r²SCAN gives the (010) facet of Cd6SSe5 in #65 (16.8 Å film) an ionization energy of 5.25 eV.
r²SCAN predicts that the (10-10) facet of La3Pt2NiSn3 in #189 (19.7 Å film) has a surface energy of 1.11 J/m2.